Calculated properties

At the r²SCAN level, NaLuSb2O6 (space group No. 146) (remark: doubtful: two programs disagree under PBEsol) shows a volume per atom of 15 Å³ per atom.
At the LDA level, IrPS (space group No. 198) shows a ΔHf of -0.9 eV per atom.
At the r²SCAN level, PtPdIn (space group No. 12) (remark: without LO-TO splitting) shows an ω_max(Γ) of 185 1/cm.
At the MACE-MPA-0 (machine-learned potential) level, L12 TiIr3 (space group No. 221) shows a lowest Γ-point phonon frequency excluding acoustic modes (imaginary reported as negative) of 122.6 1/cm.
At the LAK level, AlNbPt2 (space group No. 123) shows a volume per atom of 16 Å³ per atom.
At the MACE-MPA-0 (machine-learned potential) level, ordered Sc0.25Ga0.5Al0.25N (space group No. 115) shows a lowest Γ-point phonon frequency excluding acoustic modes (imaginary reported as negative) of 123.1 1/cm.
According to GGA-PBEsol, Zr2InN (space group R-3m) (remark: without LO-TO splitting) has an ω_max(Γ) of 528 1/cm.
According to BEEF-vdW, Ni3Si (space group Pm-3m) (+6.75% shear strain between [110] and [001]) (remark: without LO-TO splitting) has an ω_max(Γ) of 339 1/cm.